r2SCAN+SOC run on Cs2HfTe3 in Cmcm finished: spin-orbit-induced spin splitting in the valence band = 0.00 meV, coefficient α of the SOC-induced valence-band spin splitting = 0.00 eV Å, SOC-induced conduction-band spin splitting = 0.00 meV, spin-splitting coefficient α for conduction electrons = 0.00 eV Å
r2SCAN+SOC run on Cs3Sr2Br4Cl3 in Imm2 finished: spin-orbit-induced spin splitting in the valence band = 0.00 meV, SOC-induced conduction-band spin splitting = 0.00 meV
r2SCAN+SOC run on Na2YBiS4 in P2/m finished: spin-orbit-induced spin splitting in the valence band = 0.00 meV, coefficient α of the SOC-induced valence-band spin splitting = 0.00 eV Å, SOC-induced conduction-band spin splitting = 0.00 meV, spin-splitting coefficient α for conduction electrons = 0.00 eV Å
r2SCAN+SOC run on Mg3Mo2O8(OH)2 in P21/c finished: spin-orbit-induced spin splitting in the valence band = 0.00 meV, coefficient α of the SOC-induced valence-band spin splitting = 0.00 eV Å, SOC-induced conduction-band spin splitting = 0.00 meV, spin-splitting coefficient α for conduction electrons = 0.00 eV Å
r2SCAN+SOC run on alpha-PtO2 in P-3m1 finished: spin-orbit-induced spin splitting in the valence band = 0.00 meV, coefficient α of the SOC-induced valence-band spin splitting = 0.00 eV Å, SOC-induced conduction-band spin splitting = 0.00 meV, spin-splitting coefficient α for conduction electrons = 0.00 eV Å
r2SCAN+SOC run on RbTl(BH4)2 in R-3m finished: spin-orbit-induced spin splitting in the valence band = 0.00 meV, coefficient α of the SOC-induced valence-band spin splitting = 0.00 eV Å, SOC-induced conduction-band spin splitting = 0.00 meV, spin-splitting coefficient α for conduction electrons = 0.00 eV Å
r2SCAN+SOC run on LiAcBiH in P3m1 finished: spin-orbit-induced spin splitting in the valence band = 14 meV, coefficient α of the SOC-induced valence-band spin splitting = 0.25 eV Å, SOC-induced conduction-band spin splitting = 6 meV, spin-splitting coefficient α for conduction electrons = 0.30 eV Å
r2SCAN+SOC run on CsGaBr4 in Pnma finished: spin-orbit-induced spin splitting in the valence band = 0.00 meV, coefficient α of the SOC-induced valence-band spin splitting = 0.00 eV Å, SOC-induced conduction-band spin splitting = 0.00 meV, spin-splitting coefficient α for conduction electrons = 0.00 eV Å